Calculated properties

r2SCAN with HSE06's shift gives a-(SiO₂)₀.₆₃(CaO)₀.₃₇ (remark: a learned potential made the glass) a calculated Tauc band gap of 6.543 eV and a refractive index n at λ = 633 nm of 1.599.